compound  space group  system  theory  remark  density of states within about 0.4 eV of the Fermi energy [states/eV per atom]
PdPtCd4MgZn  No. 42  -  PBEsol  -  0.367
HfZrTi2N4  P-1  Bi substituting for Ti, 1 in 8  PBEsol  -  0.378
TaTi3Si4  No. 47  Sn at the Si position (site 2 of 2), with 25% tin  WC  -  0.631
Hf3Zr3Al2N2  No. 38  -  PBEsol  -  0.541
PtSn4  Ccce  -  PBE  doubtful  0.401
alpha-Zr  P63/mmc  (11-20) surface, 6.4 Å film  r2SCAN  doubtful: the cell's symmetry or starting geometry may have kept it from a lower structure  1.332
HfZrNbN3  No. 11  -  PBE  -  0.338
ScTe  P63/mmc  Y substituting for Sc, 25% Y  WC  -  0.600
fluorite-type CoSi2  No. 225  Ge at the Si position, with 25% germanium  PBE  -  0.407
Ga2SbBi  No. 160  -  r²SCAN+SOC  doubtful  0.075
NbW2MoS8  No. 187  neutral S monovacancy (site 3 of 4), 36 atoms per supercell  PBE+D3(BJ)  -  0.208
InBTeF4  F-43m  -  rev-vdW-DF2  -  0.180